| Compound | Symmetry | Case | Method | Remark | Step dipole moment per repeat unit (positive when it reduces the work function) [D] |
|---|---|---|---|---|---|
| iridium (Ir) | Fm-3m, #225 | [001]-oriented step edge on the (110) face, unreconstructed, one layer high, from the vicinal (210) surface with terraces 4.1 Å wide | DFT (PBEsol) | rough, as it depends on the slab's thickness; such dipoles came out smaller than the few measured ones | -0.023 |
| titanium nitride (TiN) | Fm-3m, #225 | open step edge running parallel to [11-2] on N-terminated (111) terraces, unreconstructed, one layer high, from the vicinal (243) surface with terraces 8.9 Å wide, lowest-energy edge termination in PBEsol at midway chemical potentials, whose least coordinated atom is N with 3 neighbours, with 1 fewer N atom per period than the crystal and its terraces would have | DFT (PBEsol) | such dipoles came out smaller than the few measured ones | 2.465 |
| tungsten (W) | Im-3m, #229 | [010]-oriented step edge on the (100) face, unreconstructed, one layer high, from the vicinal (701) surface with terraces 11.1 Å wide | RPBE on rescaled PBEsol geometries | rough, as it depends on the slab's thickness; such dipoles came out smaller than the few measured ones | 0.021 |
| cobalt (Co) | P6₃/mmc, #194 | [0001]-oriented step edge on the (10-10) face, unreconstructed, terrace ending in a close pair of planes, one layer high, from the vicinal (6-1-50) surface with terraces 13.5 Å wide, second lowest-energy edge termination in PBEsol, whose least coordinated atom is Co with 5 neighbours | r²SCAN+rVV10 on rescaled PBEsol geometries | such dipoles came out smaller than the few measured ones | 0.344 |